## HfTeF2 (P4/mmm)
DFT-PBEsol results
remark: doubtful
average bond length from F to its 2 closest atoms: 2.051 Å